Simulation summary

Q: What does RPBE on rescaled r2SCAN geometries give for a free-standing 0.43 nm thick (001) film of orthorhombic TiSi₂ in Fddd (with a the shortest axis and c the longest, 2 atomic layers) (remark: not checked against measurements)?
A: The excess energy over the bulk crystal (0 K) is 0.692 eV/atom and the excess energy per nominal surface area (0 K) is 1.66 J/m².

Q: What does DFT-r2SCAN give for a free-standing 1.98 nm diameter [110] nanowire of cubic Al in Fm-3m (55 atoms per repeat) (remark: not checked against measurements)?
A: The excess energy over the bulk crystal (0 K) is 0.216 eV/atom and the excess energy per nominal surface area (0 K) is 1.08 J/m².

Task: estimate the DFT-r2SCAN result for a free-standing 0.51 nm thick (111) film of cubic CoSi₂ in Fm-3m (5 atomic layers, both faces Si-terminated and cut 1.53 Å above the next Si layer) (remark: not checked against measurements).
Answer: excess energy over the bulk crystal (0 K, surplus atoms referred to diamond Si) 0.608 eV/atom and excess energy per nominal surface area (0 K, surplus atoms referred to diamond Si) 1.99 J/m²

Q: What does RPBE on rescaled r2SCAN geometries give for a free-standing 0.66 nm thick (100) film of cubic Nb in Im-3m (4 atomic layers) (remark: not checked against measurements)?
A: The excess energy over the bulk crystal (0 K) is 0.822 eV/atom and the excess energy per nominal surface area (0 K) is 2.36 J/m².

Q: What does RPBE on rescaled r2SCAN geometries give for a free-standing 1.42 nm thick (111) film of Ag in Fm-3m (6 atomic layers) (remark: not checked against measurements)?
A: The excess energy over the bulk crystal (0 K) is 0.088 eV/atom and the excess energy per nominal surface area (0 K) is 0.55 J/m².

Task: estimate the PBEsol on rescaled r2SCAN geometries result for a free-standing 0.95 nm thick (11-20) film of Ru in P63/mmc (7 atomic layers) (remark: not checked against measurements).
Answer: excess energy over the bulk crystal (0 K) 0.689 eV/atom and excess energy per nominal surface area (0 K) 3.91 J/m²

Task: estimate the PBEsol on rescaled r2SCAN geometries result for a free-standing 1.72 nm thick (110) film of cubic PtAl in P2₁3 (30 atomic layers, both faces Al-terminated and cut 0.65 Å above the next Al/Pt layer) (remark: not checked against measurements).
Answer: excess energy over the bulk crystal (0 K) 0.211 eV/atom and excess energy per nominal surface area (0 K) 2.02 J/m²

Task: estimate the RPBE on rescaled r2SCAN geometries result for a free-standing 1.15 nm thick (111) film of Ta in Im-3m (12 atomic layers) (remark: not checked against measurements).
Answer: excess energy over the bulk crystal (0 K) 0.516 eV/atom and excess energy per nominal surface area (0 K) 2.57 J/m²

Q: What does DFT-r2SCAN give for a free-standing 2.96 nm thick (100) film of cubic TiN in Fm-3m (14 atomic layers) (remark: not checked against measurements)?
A: The excess energy over the bulk crystal (0 K) is 0.059 eV/atom and the excess energy per nominal surface area (0 K) is 1.47 J/m².

Q: What does RPBE on rescaled r2SCAN geometries give for a free-standing 1.24 nm diameter [100] nanowire of tetragonal TaAs in I4₁md (24 atoms per repeat, as Ta12As12) (remark: not checked against measurements; partly reconstructed from the ideal cut)?
A: The excess energy over the bulk crystal (0 K) is 0.570 eV/atom and the excess energy per nominal surface area (0 K) is 1.60 J/m².

Q: What does DFT-r2SCAN give for a free-standing 1.94 nm thick (100) film of cubic RhAl in Pm-3m (13 atomic layers, both faces Al-terminated) (remark: not checked against measurements; magnetic here, unlike the bulk, perhaps spuriously)?
A: The excess energy over the bulk crystal (0 K, surplus atoms referred to Al metal) is 0.143 eV/atom and the excess energy per nominal surface area (0 K, surplus atoms referred to Al metal) is 1.68 J/m².

Q: What does RPBE on rescaled r2SCAN geometries give for a free-standing 0.76 nm thick (111) film of cubic CoSi in P2₁3 (12 atomic layers, unlike faces with the top one Co-terminated and cut 0.71 Å above the next Si layer) (remark: not checked against measurements)?
A: The excess energy over the bulk crystal (0 K) is 0.371 eV/atom and the excess energy per nominal surface area (0 K) is 2.08 J/m².

Q: What does PBEsol on rescaled r2SCAN geometries give for a free-standing 0.9 nm thick (010) film of PtSi in Pnma (5 atomic layers) (remark: not checked against measurements)?
A: The excess energy over the bulk crystal (0 K) is 0.351 eV/atom and the excess energy per nominal surface area (0 K) is 1.70 J/m².

Q: What does PBEsol on rescaled r2SCAN geometries give for a free-standing 1.04 nm diameter [110] nanowire of cubic Mo in Im-3m (24 atoms per repeat) (remark: not checked against measurements)?
A: The excess energy over the bulk crystal (0 K) is 1.275 eV/atom and the excess energy per nominal surface area (0 K) is 3.43 J/m².

Task: estimate the RPBE on rescaled r2SCAN geometries result for a free-standing 0.83 nm thick (100) film of orthorhombic IrSi in Pnma (9 atomic layers, both faces Si-terminated and cut 1.00 Å above the next Ir layer) (remark: not checked against measurements).
Answer: excess energy over the bulk crystal (0 K) 0.501 eV/atom and excess energy per nominal surface area (0 K) 2.31 J/m²

Task: estimate the DFT-r2SCAN result for a free-standing 1.34 nm diameter [110] nanowire of cubic NiSi₂ in Fm-3m (41 atoms per repeat, as Ni14Si27) (remark: not checked against measurements).
Answer: excess energy over the bulk crystal (0 K, surplus atoms referred to Ni metal) 0.358 eV/atom and excess energy per nominal surface area (0 K, surplus atoms referred to Ni metal) 1.47 J/m²

Q: What does DFT-r2SCAN give for a free-standing 2.34 nm thick (010) film of orthorhombic NiSi in Pnma (14 atomic layers) (remark: not checked against measurements)?
A: The excess energy over the bulk crystal (0 K) is 0.128 eV/atom and the excess energy per nominal surface area (0 K) is 2.01 J/m².

Q: What does PBEsol on rescaled r2SCAN geometries give for a free-standing 1.65 nm diameter [100] nanowire of tetragonal MoSi₂ in I4/mmm (51 atoms per repeat, as Mo17Si34) (remark: not checked against measurements)?
A: The excess energy over the bulk crystal (0 K) is 0.556 eV/atom and the excess energy per nominal surface area (0 K) is 2.76 J/m².

Q: What does PBEsol on rescaled r2SCAN geometries give for a free-standing 0.85 nm diameter [2-1-10] nanowire of hexagonal WC in P-6m2 (16 atoms per repeat, as W8C8) (remark: not checked against measurements)?
A: The excess energy over the bulk crystal (0 K) is 1.327 eV/atom and the excess energy per nominal surface area (0 K) is 4.38 J/m².

Task: estimate the RPBE on rescaled r2SCAN geometries result for a free-standing 0.73 nm diameter [110] nanowire of cubic Au in Fm-3m (7 atoms per repeat) (remark: not checked against measurements).
Answer: excess energy over the bulk crystal (0 K) 0.457 eV/atom and excess energy per nominal surface area (0 K) 0.74 J/m²

Task: estimate the PBEsol on rescaled r2SCAN geometries result for a free-standing 0.73 nm diameter [10-10] nanowire of hexagonal TaN in P-6m2 (20 atoms per repeat, as Ta10N10) (remark: not checked against measurements).
Answer: excess energy over the bulk crystal (0 K) 1.289 eV/atom and excess energy per nominal surface area (0 K) 3.55 J/m²

Task: estimate the RPBE on rescaled r2SCAN geometries result for a free-standing 1.48 nm diameter [100] nanowire of CuAl2 in I4/mcm (72 atoms per repeat, as Al48Cu24) (remark: not checked against measurements; partly reconstructed from the ideal cut).
Answer: excess energy over the bulk crystal (0 K) 0.294 eV/atom and excess energy per nominal surface area (0 K) 1.17 J/m²

Q: What does DFT-r2SCAN give for a free-standing 1.45 nm thick (111) film of cubic Cu in Fm-3m (7 atomic layers) (remark: not checked against measurements)?
A: The excess energy over the bulk crystal (0 K) is 0.152 eV/atom and the excess energy per nominal surface area (0 K) is 1.54 J/m².

Task: estimate the DFT-r2SCAN result for a free-standing 0.22 nm thick (0001) film of hexagonal Os in P6₃/mmc (1 atomic layer) (remark: not checked against measurements; the relaxation wasn't fully converged; magnetic here, unlike the bulk, perhaps spuriously).
Answer: excess energy over the bulk crystal (0 K) 2.954 eV/atom and excess energy per nominal surface area (0 K) 3.64 J/m²

Task: estimate the PBEsol on rescaled r2SCAN geometries result for a free-standing 1.19 nm thick (111) film of cubic W in Im-3m (13 atomic layers) (remark: not checked against measurements).
Answer: excess energy over the bulk crystal (0 K) 0.647 eV/atom and excess energy per nominal surface area (0 K) 3.91 J/m²

Task: estimate the RPBE on rescaled r2SCAN geometries result for a free-standing 0.84 nm diameter [100] nanowire of cubic Ir in Fm-3m (15 atoms per repeat) (remark: not checked against measurements; the relaxation wasn't fully converged).
Answer: excess energy over the bulk crystal (0 K) 1.290 eV/atom and excess energy per nominal surface area (0 K) 2.99 J/m²

Task: estimate the r2SCAN on rescaled PBEsol geometries result for a free-standing 0.87 nm diameter [2-1-10] nanowire of hexagonal Co in P6₃/mmc (14 atoms per repeat) (remark: not checked against measurements).
Answer: excess energy over the bulk crystal (0 K) 0.802 eV/atom and excess energy per nominal surface area (0 K) 2.65 J/m²

Q: What does PBEsol on rescaled r2SCAN geometries give for a free-standing 0.5 nm thick (100) film of tetragonal NbP in I4₁md (3 atomic layers) (remark: not checked against measurements)?
A: The excess energy over the bulk crystal (0 K) is 1.155 eV/atom and the excess energy per nominal surface area (0 K) is 2.94 J/m².

Q: What does RPBE on rescaled r2SCAN geometries give for a free-standing 0.65 nm thick (11-20) film of hexagonal MoP in P-6m2 (4 atomic layers) (remark: not checked against measurements)?
A: The excess energy over the bulk crystal (0 K) is 0.600 eV/atom and the excess energy per nominal surface area (0 K) is 2.13 J/m².

Q: What does RPBE on rescaled r2SCAN geometries give for a free-standing 0.65 nm thick (110) film of cubic ZrN in Fm-3m (4 atomic layers) (remark: not checked against measurements)?
A: The excess energy over the bulk crystal (0 K) is 0.567 eV/atom and the excess energy per nominal surface area (0 K) is 2.41 J/m².

Q: What does PBEsol on rescaled r2SCAN geometries give for a free-standing 1.05 nm thick (100) film of cubic IrAl in Pm-3m (7 atomic layers, both faces Al-terminated) (remark: not checked against measurements)?
A: The excess energy over the bulk crystal (0 K, surplus atoms referred to Al metal) is 0.281 eV/atom and the excess energy per nominal surface area (0 K, surplus atoms referred to Al metal) is 1.76 J/m².

Q: What does RPBE on rescaled r2SCAN geometries give for a free-standing 0.48 nm diameter [100] nanowire of cubic RuAl in Pm-3m (4 atoms per repeat, as Al2Ru2) (remark: not checked against measurements)?
A: The excess energy over the bulk crystal (0 K) is 1.663 eV/atom and the excess energy per nominal surface area (0 K) is 2.33 J/m².